Calculated properties

Calculations on a (001) slab of Au$_{8}$PdMg$_{2}$ (space group C2/m, No. 12) (thickness t = 6.2 Å) with r²SCAN+rVV10 yield a work function φ of 4.86 eV.

With LDA, we obtain for a neutral fluorine-site vacancy (V$_\text{F}$) in a sheet of Sc$_{2}$CF$_{2}$ (supercell size: 35 atoms) (remark: doubtful) a work function φ of 3.77 eV.

Calculations on the (110) surface of Ti2NbPd (space group P4/mmm) (11.2 Å film) with optB86b-vdW yield a work function φ of 4.34 eV.

Calculations on a (10-10) slab of GaAu$_{2}$Mg (space group P6$_{3}$/mmc, No. 194) (thickness t = 11.4 Å) with r²SCAN+SOC yield a work function φ of 4.22 eV.

Calculations on the (001) surface of TiNb2Si6 (space group C222) (6.6 Å film) with HSE06 yield a work function φ of 3.96 eV.

Calculations on a (100) slab of NiCoRu (space group C2/m, No. 12) (thickness t = 10.5 Å) with HISS (remark: doubtful) yield a work function φ of 3.84 eV.

With r²SCAN, we obtain for a (001) slab of SnCu$_{4}$Au$_{4}$ (space group I4/m, No. 87) (thickness t = 6.5 Å) a work function φ of 4.68 eV.

Calculations on a (001) slab of GaMg$_{8}$ (space group I4/mmm, No. 139) (thickness t = 4.4 Å) with r²SCAN yield a work function φ of 3.52 eV.

With HSE06+D3(BJ), we obtain for a two-dimensional (2D) nanosheet of InYSe$_{3}$ (space group P3m1, No. 156) (3-layer slab) (remark: doubtful) a work function φ of 7.33 eV.

Calculations on a (010)-oriented slab of AlRu$_{2}$Ce$_{2}$ (film thickness ~10 Å) with PBEsol yield a work function φ of 2.57 eV.

With PBEsol, we obtain for the (0001) surface of WNi3 (space group P63/mmc) (4.2 Å film) a work function φ of 5.16 eV.

With LDA, we obtain for a (001) slab of Ni$_{3}$Ge$_{4}$ (space group C2/m, No. 12) (thickness t = 4.7 Å) a work function φ of 4.51 eV.

Calculations on a (110)-oriented slab of Cu$_{4}$NiPd (thickness ≈ 9 Å, Zn substituted for the outermost Cu) with HSE06 yield a work function φ of 4.46 eV.

Calculations on a (001) slab of Pd$_{2}$Mg (space group Pnma, No. 62) (thickness t = 4.1 Å) with MGGAC yield a work function φ of 4.06 eV.

Calculations on a (0001) slab of Zn$_{3}$YMg$_{3}$ (space group P6$_{3}$/m, No. 176) (thickness t = 9.1 Å) with r²SCAN yield a work function φ of 3.70 eV.

With HSE06, we obtain for a (001) slab of ordered Hf$_{0.4}$Zr$_{0.6}$N (space group I4/mmm, No. 139) (thickness t = 11.3 Å) a work function φ of 2.12 eV.

With HSE06, we obtain for a (010) slab of Pd$_{2}$B (space group Pnnm, No. 58) (thickness t = 10.2 Å) a work function φ of 4.51 eV.

Calculations on the (100) surface of CaGa2Sn (space group Pnma) (10.7 Å film) with PBEsol yield a work function φ of 3.70 eV.

Calculations on a (010) slab of SnAu (space group Pnma, No. 62) (thickness t = 10.7 Å) with HSE06 yield a work function φ of 4.39 eV.

Calculations on the (101) surface of RhPd5 (space group P4/mmm) (5.3 Å film) with MS-B86bl yield a work function φ of 4.83 eV.

Calculations on a (100) slab of GaPd$_{2}$MgSr (space group I-4m2, No. 119) (thickness t = 6.3 Å) with r²SCAN+SOC yield a work function φ of 3.59 eV.

With r²SCAN+rVV10, we obtain for a (110) slab of GaFe$_{5}$Ti$_{4}$ (space group P4/mmm, No. 123) (thickness t = 8.2 Å) (remark: doubtful) a work function φ of 4.57 eV.

Calculations on the (110) surface of ScIrBi (space group F-43m) (4.5 Å film) with PBEsol yield a work function φ of 3.94 eV.

Calculations on a (100) slab of Mn$_{2}$SrC$_{2}$ (space group I4/mmm, No. 139) (thickness t = 3.5 Å) with PBEsol yield a work function φ of 3.94 eV.

Calculations on a (11-20) slab of Pd$_{3}$Mo (space group R-3m, No. 166) (thickness t = 6.9 Å) with PBEsol yield a work function φ of 4.56 eV.

Calculations on a (001) film of PtPd8Sn2 (about 12 Å thick (on the ordered crystal's own axes), with Ni for the outermost Pd) with PBEsol yield a work function φ of 4.58 eV.

Calculations on a (110) slab of MoV$_{3}$ (space group Cmcm, No. 63) (thickness t = 14.6 Å) with rev-vdW-DF2 yield a work function φ of 4.01 eV.

Calculations on a (110) slab of GaInAuCa (space group Cmc2$_{1}$, No. 36) (thickness t = 4.2 Å) with MS1 yield a work function φ of 3.00 eV.

Calculations on a (10-10) slab of Zn$_{3}$PdY$_{3}$Si$_{2}$ (space group P-62m, No. 189) (thickness t = 11.7 Å) with HLE17 yield a work function φ of 3.34 eV.

Calculations on a (11-20) slab of PtIrBaO$_{6}$ (space group P312, No. 149) (thickness t = 7.9 Å) with optB88-vdW (remark: doubtful) yield a work function φ of 5.44 eV.

With r²SCAN, we obtain for a (100)-oriented slab of Bi$_{3}$La (~9 Å slab cut parallel to {110} of the tetragonal parent structure, with Sb occupying the outermost Bi sites) a work function φ of 3.68 eV.

With r²SCAN, we obtain for the (11-20) surface of CeAl2Ge2 (space group P-3m1) (8.5 Å film) (remark: doubtful) a work function φ of 3.83 eV.